Relaxed structures from a DFT study of these cases:
- a 2-atom Pt cluster on W(110), with half a layer of O in threefold hollows (2×1)
- a single Pt adatom on W(110), with half a layer of O in threefold hollows (2×1)
- a 3-atom Pt cluster on W(110), with half a layer of O in threefold hollows (2×1)
- a 4-atom Pt cluster on W(110), with half a layer of O in threefold hollows (2×1)
- a 5-atom Pt cluster on W(110), with half a layer of O in threefold hollows (2×1)
- a 6-atom Pt cluster on W(110), with half a layer of O in threefold hollows (2×1)

They can include metastable forms and reference structures, such as a clean host or a free molecule. Learned potentials proposed many of the starting structures, and made any amorphous part.

A slab (O8Pt4W64), relaxed in RPBE with the first 32 atoms held:
76
Lattice="10.9511 0 0 -3.6504 10.3248 0 0 0 26.4" pbc="T T F"
W 0.913 1.291 2
W 3.65 1.291 2
W 6.388 1.291 2
W 9.126 1.291 2
W 0 3.872 2
W 2.738 3.872 2
W 5.476 3.872 2
W 8.213 3.872 2
W -0.913 6.453 2
W 1.825 6.453 2
W 4.563 6.453 2
W 7.301 6.453 2
W -1.825 9.034 2
W 0.913 9.034 2
W 3.65 9.034 2
W 6.388 9.034 2
W 0 0 4.235
W 2.738 0 4.235
W 5.476 0 4.235
W 8.213 0 4.235
W -0.913 2.581 4.235
W 1.825 2.581 4.235
W 4.563 2.581 4.235
W 7.301 2.581 4.235
W -1.825 5.162 4.235
W 0.913 5.162 4.235
W 3.65 5.162 4.235
W 6.388 5.162 4.235
W -2.738 7.744 4.235
W 0 7.744 4.235
W 2.738 7.744 4.235
W 5.476 7.744 4.235
W 0.9 1.31 6.529
W 3.634 1.301 6.467
W 6.381 1.291 6.533
W 9.109 1.298 6.55
W 2.715 3.877 6.461
W 5.469 3.869 6.53
W 4.554 6.448 6.517
W -0.937 6.478 6.544
W 1.8 6.463 6.464
W 3.647 9.039 6.54
W -1.84 9.057 6.542
W 0.895 9.051 6.474
W -0.027 3.889 6.553
W 8.195 3.88 6.58
W 7.284 6.462 6.568
W 6.377 9.043 6.561
W 5.39 0.093 8.709
W 4.461 2.655 8.7
W 3.533 5.238 8.679
W 2.63 7.821 8.693
W 2.756 0.015 8.76
W 10.881 0.133 8.823
W 1.838 2.582 8.753
W 0.92 5.158 8.758
W 0.01 7.75 8.753
W 5.426 7.688 8.844
W 7.29 2.539 8.879
W 9.966 2.659 8.859
W 6.347 5.144 8.873
W 9.048 5.279 8.879
W 8.152 7.832 8.857
W 4.58 10.289 8.855
O 6.768 0.858 10.01
O 1.431 0.981 10.001
O 5.756 3.434 9.986
O 0.536 3.536 9.993
O 4.819 6.006 9.996
O -0.317 6.162 10.006
O 3.925 8.598 9.988
O -1.257 8.746 9.991
Pt 6.707 8.872 10.813
Pt 8.598 3.715 10.892
Pt 7.654 6.281 10.966
Pt 8.379 5.049 13.047

A slab (O8Pt4W64), relaxed in PBEsol with the first 32 atoms held:
76
Lattice="10.9511 0 0 -3.6504 10.3248 0 0 0 26.4" pbc="T T F"
W 0.913 1.291 2
W 3.65 1.291 2
W 6.388 1.291 2
W 9.126 1.291 2
W 0 3.872 2
W 2.738 3.872 2
W 5.476 3.872 2
W 8.213 3.872 2
W -0.913 6.453 2
W 1.825 6.453 2
W 4.563 6.453 2
W 7.301 6.453 2
W -1.825 9.034 2
W 0.913 9.034 2
W 3.65 9.034 2
W 6.388 9.034 2
W 0 0 4.235
W 2.738 0 4.235
W 5.476 0 4.235
W 8.213 0 4.235
W -0.913 2.581 4.235
W 1.825 2.581 4.235
W 4.563 2.581 4.235
W 7.301 2.581 4.235
W -1.825 5.162 4.235
W 0.913 5.162 4.235
W 3.65 5.162 4.235
W 6.388 5.162 4.235
W -2.738 7.744 4.235
W 0 7.744 4.235
W 2.738 7.744 4.235
W 5.476 7.744 4.235
W 3.634 1.302 6.416
W 2.714 3.877 6.412
W 1.801 6.464 6.415
W 0.897 9.053 6.423
W 0.901 1.315 6.467
W 6.38 1.288 6.473
W 9.109 1.298 6.491
W -0.027 3.892 6.491
W 5.466 3.866 6.471
W 8.194 3.88 6.516
W 4.551 6.444 6.457
W -0.934 6.484 6.474
W 7.283 6.462 6.502
W 3.645 9.037 6.483
W 6.376 9.045 6.502
W -1.839 9.065 6.476
W 5.394 0.091 8.61
W 1.832 2.583 8.649
W 4.46 2.654 8.601
W 3.534 5.236 8.583
W 0.008 7.751 8.645
W 2.633 7.821 8.599
W 2.755 0.018 8.653
W 10.89 0.153 8.713
W 9.965 2.667 8.744
W 0.918 5.157 8.655
W 9.059 5.299 8.74
W 5.421 7.668 8.723
W 8.162 7.846 8.724
W 4.588 10.275 8.745
W 7.286 2.525 8.756
W 6.347 5.13 8.751
O 5.78 3.43 9.838
O 0.518 3.532 9.849
O 3.957 8.592 9.846
O -1.269 8.741 9.84
O 6.786 0.852 9.862
O 1.433 0.979 9.86
O 4.845 5.995 9.852
O -0.334 6.159 9.856
Pt 6.709 8.862 10.616
Pt 8.57 3.756 10.694
Pt 7.646 6.306 10.764
Pt 8.411 5.103 12.786

A slab (O8Pt5W64, net moment 0.5 μB), relaxed in r2SCAN+rVV10 with the first 32 atoms held:
77
Lattice="10.9511 0 0 -3.6504 10.3248 0 0 0 26.4" pbc="T T F"
W 0.913 1.291 2
W 3.65 1.291 2
W 6.388 1.291 2
W 9.126 1.291 2
W 0 3.872 2
W 2.738 3.872 2
W 5.476 3.872 2
W 8.213 3.872 2
W -0.913 6.453 2
W 1.825 6.453 2
W 4.563 6.453 2
W 7.301 6.453 2
W -1.825 9.034 2
W 0.913 9.034 2
W 3.65 9.034 2
W 6.388 9.034 2
W 0 0 4.235
W 2.738 0 4.235
W 5.476 0 4.235
W 8.213 0 4.235
W -0.913 2.581 4.235
W 1.825 2.581 4.235
W 4.563 2.581 4.235
W 7.301 2.581 4.235
W -1.825 5.162 4.235
W 0.913 5.162 4.235
W 3.65 5.162 4.235
W 6.388 5.162 4.235
W -2.738 7.744 4.235
W 0 7.744 4.235
W 2.738 7.744 4.235
W 5.476 7.744 4.235
W 9.103 1.297 6.42
W 8.192 3.881 6.423
W 7.292 6.469 6.431
W 6.375 9.042 6.423
W 0.905 1.276 6.476
W 3.636 1.292 6.524
W 6.362 1.314 6.504
W -0.004 3.856 6.481
W 2.717 3.881 6.516
W 5.458 3.91 6.481
W -0.904 6.445 6.504
W 1.813 6.463 6.518
W 4.551 6.493 6.484
W -1.827 9.02 6.484
W 0.899 9.036 6.514
W 3.641 9.071 6.48
W 10.845 0.044 8.611
W 9.916 2.632 8.607
W 9.031 5.224 8.619
W 8.14 7.811 8.624
W 8.227 0.015 8.675
W 7.302 2.576 8.676
W 4.483 2.726 8.736
W 6.411 5.168 8.666
W 3.614 5.317 8.725
W 5.513 7.771 8.679
W 2.706 7.919 8.738
W 5.39 0.102 8.797
W 1.789 2.454 8.761
W 0.902 5.016 8.794
W 0.078 7.63 8.815
W -0.908 10.206 8.785
O 1.212 0.782 9.86
O 6.899 0.964 9.884
O 0.272 3.338 9.885
O 6.026 3.582 9.868
O -0.606 5.935 9.887
O 5.124 6.168 9.857
O -1.409 8.542 9.881
O 4.197 8.747 9.886
Pt 3.958 1.255 10.716
Pt 2.956 3.821 10.651
Pt 2.087 6.423 10.667
Pt 3.952 2.869 12.776
Pt 2.855 5.164 12.817

A slab (O8Pt5W64), relaxed in r2SCAN+rVV10 with the first 32 atoms held:
77
Lattice="10.9511 0 0 -3.6504 10.3248 0 0 0 26.4" pbc="T T F"
W 0.913 1.291 2
W 3.65 1.291 2
W 6.388 1.291 2
W 9.126 1.291 2
W 0 3.872 2
W 2.738 3.872 2
W 5.476 3.872 2
W 8.213 3.872 2
W -0.913 6.453 2
W 1.825 6.453 2
W 4.563 6.453 2
W 7.301 6.453 2
W -1.825 9.034 2
W 0.913 9.034 2
W 3.65 9.034 2
W 6.388 9.034 2
W 0 0 4.235
W 2.738 0 4.235
W 5.476 0 4.235
W 8.213 0 4.235
W -0.913 2.581 4.235
W 1.825 2.581 4.235
W 4.563 2.581 4.235
W 7.301 2.581 4.235
W -1.825 5.162 4.235
W 0.913 5.162 4.235
W 3.65 5.162 4.235
W 6.388 5.162 4.235
W -2.738 7.744 4.235
W 0 7.744 4.235
W 2.738 7.744 4.235
W 5.476 7.744 4.235
W 3.627 1.302 6.418
W 2.72 3.88 6.422
W 1.814 6.472 6.422
W 0.896 9.048 6.418
W 0.884 1.316 6.513
W 6.39 1.281 6.49
W 9.108 1.29 6.515
W -0.005 3.914 6.475
W 5.48 3.854 6.484
W 8.198 3.881 6.52
W 4.573 6.444 6.498
W -0.935 6.483 6.524
W 7.299 6.452 6.529
W 3.643 9.02 6.469
W 6.373 9.033 6.496
W -1.831 9.072 6.468
W 5.378 0.051 8.602
W 4.44 2.621 8.609
W 3.559 5.229 8.61
W 2.664 7.803 8.609
W 2.747 0.022 8.669
W 1.855 2.583 8.701
W -0.952 2.777 8.686
W 0.95 5.194 8.656
W 0.038 7.769 8.673
W -2.768 7.921 8.719
W 10.864 0.06 8.758
W 7.342 2.461 8.797
W 6.375 5.02 8.797
W 9.076 5.215 8.841
W 5.543 7.62 8.793
W 4.546 10.172 8.762
O 6.691 0.751 9.874
O 1.388 0.953 9.869
O 4.864 5.921 9.892
O -0.316 6.211 9.882
O 4.066 8.525 9.876
O -1.264 8.769 9.872
O 5.692 3.284 9.965
O 0.716 3.647 10.004
Pt 9.361 1.292 10.6
Pt 7.504 6.579 10.655
Pt -1.078 3.884 11.125
Pt 7.313 3.857 11.113
Pt 8.556 5.405 12.688

A slab (O8Pt5W64), relaxed in r2SCAN+rVV10 with the first 32 atoms held:
77
Lattice="10.9511 0 0 -3.6504 10.3248 0 0 0 26.4" pbc="T T F"
W 0.913 1.291 2
W 3.65 1.291 2
W 6.388 1.291 2
W 9.126 1.291 2
W 0 3.872 2
W 2.738 3.872 2
W 5.476 3.872 2
W 8.213 3.872 2
W -0.913 6.453 2
W 1.825 6.453 2
W 4.563 6.453 2
W 7.301 6.453 2
W -1.825 9.034 2
W 0.913 9.034 2
W 3.65 9.034 2
W 6.388 9.034 2
W 0 0 4.235
W 2.738 0 4.235
W 5.476 0 4.235
W 8.213 0 4.235
W -0.913 2.581 4.235
W 1.825 2.581 4.235
W 4.563 2.581 4.235
W 7.301 2.581 4.235
W -1.825 5.162 4.235
W 0.913 5.162 4.235
W 3.65 5.162 4.235
W 6.388 5.162 4.235
W -2.738 7.744 4.235
W 0 7.744 4.235
W 2.738 7.744 4.235
W 5.476 7.744 4.235
W 0.901 1.259 6.466
W 3.623 1.315 6.509
W 6.341 1.326 6.49
W 9.115 1.297 6.46
W -0.007 3.841 6.466
W 2.732 3.904 6.478
W 5.467 3.918 6.476
W 8.211 3.88 6.489
W -0.908 6.433 6.473
W 1.835 6.475 6.474
W 4.556 6.495 6.479
W 7.312 6.45 6.482
W -1.848 9.016 6.472
W 6.383 9.028 6.465
W 0.873 9.056 6.495
W 3.628 9.082 6.469
W 1.822 2.499 8.632
W 0.005 7.67 8.644
W 8.121 0.055 8.663
W 5.299 0.192 8.742
W 10.028 2.49 8.675
W 7.273 2.606 8.721
W 4.533 2.925 8.732
W -1.795 5.089 8.738
W 0.897 5.09 8.668
W 6.358 5.261 8.72
W 8.2 7.654 8.735
W 5.426 7.821 8.707
W 2.674 8.007 8.705
W -1.055 10.165 8.748
W 7.133 10.248 8.713
W 3.635 5.436 8.758
O 6.794 0.949 9.89
O 8.701 3.405 9.925
O 6.008 3.612 9.931
O 7.844 6.015 9.944
O -1.308 8.534 9.921
O 6.87 8.635 9.93
O 4.111 8.807 9.904
O 5.06 6.216 9.955
Pt 3.533 1.387 10.5
Pt 0.675 1.477 10.634
Pt 2.562 3.946 10.611
Pt 1.716 6.538 10.565
Pt -0.102 4.23 10.855

A slab (O8Pt5W64, net moment 1 μB), relaxed in r2SCAN+rVV10 with the first 32 atoms held:
77
Lattice="10.9511 0 0 -3.6504 10.3248 0 0 0 26.4" pbc="T T F"
W 0.913 1.291 2
W 3.65 1.291 2
W 6.388 1.291 2
W 9.126 1.291 2
W 0 3.872 2
W 2.738 3.872 2
W 5.476 3.872 2
W 8.213 3.872 2
W -0.913 6.453 2
W 1.825 6.453 2
W 4.563 6.453 2
W 7.301 6.453 2
W -1.825 9.034 2
W 0.913 9.034 2
W 3.65 9.034 2
W 6.388 9.034 2
W 0 0 4.235
W 2.738 0 4.235
W 5.476 0 4.235
W 8.213 0 4.235
W -0.913 2.581 4.235
W 1.825 2.581 4.235
W 4.563 2.581 4.235
W 7.301 2.581 4.235
W -1.825 5.162 4.235
W 0.913 5.162 4.235
W 3.65 5.162 4.235
W 6.388 5.162 4.235
W -2.738 7.744 4.235
W 0 7.744 4.235
W 2.738 7.744 4.235
W 5.476 7.744 4.235
W -0.004 3.885 6.444
W 8.195 3.874 6.436
W 7.285 6.468 6.439
W 6.365 9.048 6.447
W 0.897 1.294 6.489
W 3.64 1.302 6.513
W 6.373 1.301 6.507
W 9.113 1.291 6.466
W 2.73 3.889 6.497
W 5.467 3.89 6.503
W -0.921 6.463 6.488
W 1.818 6.468 6.491
W 4.555 6.475 6.497
W -1.846 9.042 6.481
W 0.894 9.037 6.477
W 3.634 9.041 6.468
W 9.944 2.715 8.644
W 9.031 5.234 8.619
W 8.115 7.863 8.64
W 5.404 0.053 8.722
W 10.86 0.057 8.696
W 1.779 2.62 8.709
W 7.323 2.559 8.71
W 6.416 5.144 8.688
W 0.862 5.156 8.716
W 3.606 5.229 8.741
W 0.004 7.735 8.738
W 5.482 7.73 8.685
W 2.649 7.848 8.734
W 4.549 10.279 8.725
W 4.507 2.703 8.781
W -0.925 10.308 8.751
O -0.62 6.066 9.849
O 1.307 0.899 9.893
O 6.81 0.891 9.87
O 0.357 3.537 9.862
O 6.053 3.549 9.913
O 5.116 6.118 9.875
O -1.431 8.627 9.883
O 4.12 8.653 9.906
Pt 9.517 1.199 10.629
Pt 4.023 1.056 10.716
Pt 2.186 6.193 10.67
Pt 3.064 3.579 10.803
Pt 1.775 1.609 11.962

A slab (O8Pt5W64, net moment 1 μB), relaxed in r2SCAN+rVV10 with the first 32 atoms held:
77
Lattice="10.9511 0 0 -3.6504 10.3248 0 0 0 26.4" pbc="T T F"
W 0.913 1.291 2
W 3.65 1.291 2
W 6.388 1.291 2
W 9.126 1.291 2
W 0 3.872 2
W 2.738 3.872 2
W 5.476 3.872 2
W 8.213 3.872 2
W -0.913 6.453 2
W 1.825 6.453 2
W 4.563 6.453 2
W 7.301 6.453 2
W -1.825 9.034 2
W 0.913 9.034 2
W 3.65 9.034 2
W 6.388 9.034 2
W 0 0 4.235
W 2.738 0 4.235
W 5.476 0 4.235
W 8.213 0 4.235
W -0.913 2.581 4.235
W 1.825 2.581 4.235
W 4.563 2.581 4.235
W 7.301 2.581 4.235
W -1.825 5.162 4.235
W 0.913 5.162 4.235
W 3.65 5.162 4.235
W 6.388 5.162 4.235
W -2.738 7.744 4.235
W 0 7.744 4.235
W 2.738 7.744 4.235
W 5.476 7.744 4.235
W 0.906 1.303 6.444
W 9.108 1.293 6.436
W 8.197 3.887 6.44
W 7.278 6.467 6.448
W 3.642 1.308 6.497
W 6.379 1.31 6.503
W -0.009 3.881 6.489
W 2.729 3.886 6.491
W 5.466 3.894 6.497
W -0.932 6.46 6.48
W 1.808 6.455 6.477
W 4.546 6.46 6.469
W -1.841 9.038 6.487
W 0.902 9.046 6.512
W 3.635 9.045 6.506
W 6.375 9.034 6.467
W 10.848 0.125 8.649
W 9.94 2.651 8.62
W 9.029 5.281 8.642
W 2.691 0.039 8.703
W 1.773 2.571 8.715
W 7.325 2.566 8.688
W 4.517 2.65 8.741
W 0.919 5.153 8.738
W 6.396 5.151 8.686
W 3.565 5.272 8.732
W -0.009 7.725 8.748
W 5.463 7.703 8.729
W 2.669 7.801 8.725
W 8.123 7.795 8.696
W 4.578 10.307 8.707
W 5.416 0.122 8.781
O 0.29 3.482 9.848
O 1.266 0.952 9.86
O 6.962 0.971 9.913
O 6.025 3.541 9.875
O -0.515 6.045 9.883
O 5.034 6.073 9.908
O -1.425 8.644 9.886
O 4.075 8.645 9.872
Pt 6.805 8.92 10.639
Pt 3.094 3.618 10.665
Pt 1.286 8.799 10.717
Pt 3.969 0.997 10.801
Pt -0.981 9.347 11.952

A slab (O8Pt5W64), relaxed in r2SCAN+rVV10 with the first 32 atoms held:
77
Lattice="10.9511 0 0 -3.6504 10.3248 0 0 0 26.4" pbc="T T F"
W 0.913 1.291 2
W 3.65 1.291 2
W 6.388 1.291 2
W 9.126 1.291 2
W 0 3.872 2
W 2.738 3.872 2
W 5.476 3.872 2
W 8.213 3.872 2
W -0.913 6.453 2
W 1.825 6.453 2
W 4.563 6.453 2
W 7.301 6.453 2
W -1.825 9.034 2
W 0.913 9.034 2
W 3.65 9.034 2
W 6.388 9.034 2
W 0 0 4.235
W 2.738 0 4.235
W 5.476 0 4.235
W 8.213 0 4.235
W -0.913 2.581 4.235
W 1.825 2.581 4.235
W 4.563 2.581 4.235
W 7.301 2.581 4.235
W -1.825 5.162 4.235
W 0.913 5.162 4.235
W 3.65 5.162 4.235
W 6.388 5.162 4.235
W -2.738 7.744 4.235
W 0 7.744 4.235
W 2.738 7.744 4.235
W 5.476 7.744 4.235
W -0.001 3.886 6.435
W 8.191 3.874 6.43
W 7.285 6.468 6.439
W 6.362 9.046 6.45
W 0.896 1.294 6.482
W 3.64 1.302 6.51
W 6.372 1.301 6.51
W 9.111 1.289 6.462
W 2.73 3.889 6.497
W 5.469 3.891 6.498
W -0.92 6.463 6.484
W 1.825 6.47 6.491
W 4.553 6.476 6.508
W -1.844 9.039 6.478
W 0.895 9.038 6.476
W 3.635 9.048 6.48
W 9.921 2.707 8.614
W 9.03 5.229 8.614
W 8.111 7.861 8.637
W 5.404 0.044 8.728
W 10.857 0.045 8.693
W 1.794 2.597 8.71
W 7.325 2.554 8.714
W 6.414 5.14 8.687
W 0.866 5.175 8.696
W 0.009 7.73 8.74
W 5.482 7.721 8.696
W 2.647 7.851 8.735
W -0.922 10.293 8.741
W 4.55 10.274 8.737
W 4.497 2.717 8.769
W 3.6 5.212 8.768
O 1.313 0.882 9.832
O -0.621 6.061 9.84
O 6.802 0.889 9.881
O 0.366 3.525 9.883
O 6.056 3.545 9.912
O 5.114 6.112 9.887
O -1.425 8.62 9.879
O 4.125 8.65 9.916
Pt 9.582 1.323 10.642
Pt 4.061 1.066 10.716
Pt 2.148 6.186 10.681
Pt 3.052 3.58 10.823
Pt 0.5 3.03 11.764

A slab (O8Pt5W64, net moment 0.4 μB), relaxed in RPBE with the first 32 atoms held:
77
Lattice="10.9511 0 0 -3.6504 10.3248 0 0 0 26.4" pbc="T T F"
W 0.913 1.291 2
W 3.65 1.291 2
W 6.388 1.291 2
W 9.126 1.291 2
W 0 3.872 2
W 2.738 3.872 2
W 5.476 3.872 2
W 8.213 3.872 2
W -0.913 6.453 2
W 1.825 6.453 2
W 4.563 6.453 2
W 7.301 6.453 2
W -1.825 9.034 2
W 0.913 9.034 2
W 3.65 9.034 2
W 6.388 9.034 2
W 0 0 4.235
W 2.738 0 4.235
W 5.476 0 4.235
W 8.213 0 4.235
W -0.913 2.581 4.235
W 1.825 2.581 4.235
W 4.563 2.581 4.235
W 7.301 2.581 4.235
W -1.825 5.162 4.235
W 0.913 5.162 4.235
W 3.65 5.162 4.235
W 6.388 5.162 4.235
W -2.738 7.744 4.235
W 0 7.744 4.235
W 2.738 7.744 4.235
W 5.476 7.744 4.235
W 0.896 1.297 6.532
W 9.11 1.291 6.504
W -0.001 3.884 6.48
W 8.191 3.873 6.472
W -0.919 6.462 6.529
W 1.824 6.471 6.54
W 7.281 6.469 6.477
W -1.845 9.041 6.524
W 0.894 9.04 6.523
W 3.634 9.046 6.525
W 6.361 9.048 6.491
W 3.636 1.306 6.559
W 6.37 1.299 6.557
W 2.729 3.89 6.553
W 5.464 3.888 6.552
W 4.552 6.471 6.557
W 9.927 2.701 8.705
W 9.023 5.237 8.684
W 8.111 7.863 8.711
W 5.4 0.052 8.813
W 10.854 0.058 8.78
W 1.783 2.608 8.817
W 7.318 2.558 8.798
W 6.405 5.144 8.768
W 0.858 5.179 8.795
W -0.003 7.743 8.827
W 5.476 7.725 8.776
W 2.648 7.851 8.821
W -0.928 10.311 8.83
W 4.545 10.282 8.82
W 4.49 2.708 8.88
W 3.59 5.218 8.876
O 1.306 0.886 9.961
O 6.801 0.889 10.003
O 0.346 3.543 10.011
O 6.073 3.556 10.04
O -0.645 6.067 9.956
O 5.131 6.124 10.015
O -1.438 8.624 10
O 4.131 8.656 10.036
Pt 9.569 1.33 10.784
Pt 2.138 6.212 10.826
Pt 4.077 1.03 10.873
Pt 3.045 3.566 10.977
Pt 0.483 3.041 11.995

A slab (O8Pt5W64), relaxed in PBEsol with the first 32 atoms held:
77
Lattice="10.9511 0 0 -3.6504 10.3248 0 0 0 26.4" pbc="T T F"
W 0.913 1.291 2
W 3.65 1.291 2
W 6.388 1.291 2
W 9.126 1.291 2
W 0 3.872 2
W 2.738 3.872 2
W 5.476 3.872 2
W 8.213 3.872 2
W -0.913 6.453 2
W 1.825 6.453 2
W 4.563 6.453 2
W 7.301 6.453 2
W -1.825 9.034 2
W 0.913 9.034 2
W 3.65 9.034 2
W 6.388 9.034 2
W 0 0 4.235
W 2.738 0 4.235
W 5.476 0 4.235
W 8.213 0 4.235
W -0.913 2.581 4.235
W 1.825 2.581 4.235
W 4.563 2.581 4.235
W 7.301 2.581 4.235
W -1.825 5.162 4.235
W 0.913 5.162 4.235
W 3.65 5.162 4.235
W 6.388 5.162 4.235
W -2.738 7.744 4.235
W 0 7.744 4.235
W 2.738 7.744 4.235
W 5.476 7.744 4.235
W -0.003 3.885 6.418
W 8.189 3.876 6.42
W 7.283 6.471 6.429
W 6.359 9.048 6.44
W 0.895 1.295 6.468
W 3.638 1.305 6.501
W 6.37 1.301 6.498
W 9.108 1.29 6.453
W 2.729 3.89 6.488
W 5.467 3.892 6.483
W -0.922 6.463 6.471
W 1.824 6.473 6.482
W 4.551 6.477 6.493
W -1.845 9.04 6.464
W 0.895 9.04 6.467
W 3.633 9.05 6.468
W 9.923 2.715 8.591
W 9.025 5.239 8.592
W 8.113 7.868 8.615
W 5.403 0.053 8.711
W 10.853 0.052 8.673
W 1.779 2.598 8.691
W 7.317 2.554 8.694
W 4.501 2.725 8.749
W 6.403 5.144 8.661
W 0.851 5.174 8.668
W 3.6 5.223 8.748
W 0.003 7.734 8.717
W 5.473 7.725 8.671
W 2.652 7.862 8.715
W -0.932 10.296 8.714
W 4.539 10.278 8.717
O 1.314 0.875 9.813
O -0.617 6.067 9.816
O 6.805 0.892 9.869
O 0.357 3.539 9.857
O 6.058 3.551 9.891
O 5.117 6.117 9.866
O -1.422 8.622 9.856
O 4.131 8.651 9.898
Pt 9.595 1.333 10.613
Pt 2.144 6.179 10.645
Pt 4.047 1.084 10.679
Pt 3.041 3.584 10.788
Pt 0.557 2.959 11.725

A slab (O8Pt5W64), relaxed in RPBE with the first 32 atoms held:
77
Lattice="10.9511 0 0 -3.6504 10.3248 0 0 0 26.4" pbc="T T F"
W 0.913 1.291 2
W 3.65 1.291 2
W 6.388 1.291 2
W 9.126 1.291 2
W 0 3.872 2
W 2.738 3.872 2
W 5.476 3.872 2
W 8.213 3.872 2
W -0.913 6.453 2
W 1.825 6.453 2
W 4.563 6.453 2
W 7.301 6.453 2
W -1.825 9.034 2
W 0.913 9.034 2
W 3.65 9.034 2
W 6.388 9.034 2
W 0 0 4.235
W 2.738 0 4.235
W 5.476 0 4.235
W 8.213 0 4.235
W -0.913 2.581 4.235
W 1.825 2.581 4.235
W 4.563 2.581 4.235
W 7.301 2.581 4.235
W -1.825 5.162 4.235
W 0.913 5.162 4.235
W 3.65 5.162 4.235
W 6.388 5.162 4.235
W -2.738 7.744 4.235
W 0 7.744 4.235
W 2.738 7.744 4.235
W 5.476 7.744 4.235
W 0.905 1.286 6.524
W 9.102 1.297 6.459
W -0.008 3.867 6.521
W 5.454 3.899 6.535
W 8.19 3.882 6.461
W -0.91 6.457 6.545
W 4.547 6.481 6.541
W 7.287 6.471 6.47
W -1.83 9.032 6.534
W 6.372 9.043 6.466
W 3.637 9.058 6.532
W 3.634 1.294 6.576
W 6.362 1.306 6.552
W 2.721 3.882 6.566
W 1.814 6.464 6.565
W 0.897 9.04 6.564
W 10.849 0.067 8.692
W 9.918 2.65 8.679
W 6.405 5.166 8.745
W 9.023 5.239 8.693
W 8.135 7.836 8.707
W 8.223 0.004 8.754
W 1.78 2.532 8.848
W 7.303 2.576 8.752
W 3.594 5.275 8.843
W 5.499 7.762 8.761
W 2.676 7.87 8.845
W 5.394 0.091 8.888
W 4.484 2.693 8.85
W 0.878 5.098 8.858
W 0.038 7.687 8.884
W -0.917 10.265 8.888
O 1.195 0.839 9.981
O 6.929 0.964 10.004
O 0.258 3.407 9.986
O 6.056 3.582 9.992
O -0.643 5.993 9.997
O 5.138 6.162 9.982
O -1.441 8.586 10.018
O 4.188 8.735 10.005
Pt 4.016 1.194 10.91
Pt 3.044 3.732 10.875
Pt 2.135 6.326 10.861
Pt 3.813 2.673 13.113
Pt 2.894 5.093 13.086

A slab (O8Pt5W64), relaxed in PBEsol with the first 32 atoms held:
77
Lattice="10.9511 0 0 -3.6504 10.3248 0 0 0 26.4" pbc="T T F"
W 0.913 1.291 2
W 3.65 1.291 2
W 6.388 1.291 2
W 9.126 1.291 2
W 0 3.872 2
W 2.738 3.872 2
W 5.476 3.872 2
W 8.213 3.872 2
W -0.913 6.453 2
W 1.825 6.453 2
W 4.563 6.453 2
W 7.301 6.453 2
W -1.825 9.034 2
W 0.913 9.034 2
W 3.65 9.034 2
W 6.388 9.034 2
W 0 0 4.235
W 2.738 0 4.235
W 5.476 0 4.235
W 8.213 0 4.235
W -0.913 2.581 4.235
W 1.825 2.581 4.235
W 4.563 2.581 4.235
W 7.301 2.581 4.235
W -1.825 5.162 4.235
W 0.913 5.162 4.235
W 3.65 5.162 4.235
W 6.388 5.162 4.235
W -2.738 7.744 4.235
W 0 7.744 4.235
W 2.738 7.744 4.235
W 5.476 7.744 4.235
W 9.099 1.3 6.407
W 8.192 3.882 6.413
W 7.292 6.469 6.416
W 6.372 9.046 6.407
W 0.907 1.263 6.47
W 3.63 1.298 6.524
W 6.352 1.325 6.491
W 0.002 3.841 6.476
W 2.712 3.885 6.518
W 5.457 3.925 6.459
W -0.9 6.431 6.492
W 1.81 6.467 6.519
W 4.552 6.511 6.459
W -1.828 9.006 6.464
W 0.895 9.037 6.51
W 3.637 9.088 6.458
W 8.201 0.04 8.649
W 10.83 0.022 8.586
W 9.912 2.61 8.588
W 6.402 5.191 8.642
W 9.035 5.21 8.593
W 8.138 7.783 8.597
W 7.284 2.593 8.655
W 4.495 2.817 8.697
W 3.628 5.407 8.686
W 5.501 7.794 8.65
W 2.725 7.998 8.712
W 5.37 0.144 8.775
W 1.795 2.349 8.781
W 0.904 4.924 8.8
W 0.095 7.569 8.816
W -0.93 10.127 8.762
O 5.148 6.197 9.846
O 1.196 0.685 9.864
O 6.874 0.986 9.867
O 0.277 3.246 9.884
O 6.033 3.609 9.855
O -0.58 5.862 9.875
O -1.4 8.469 9.859
O 4.222 8.779 9.876
Pt 3.827 1.331 10.618
Pt 2.893 3.9 10.563
Pt 2.044 6.488 10.586
Pt 3.751 2.872 12.704
Pt 2.782 5.222 12.732
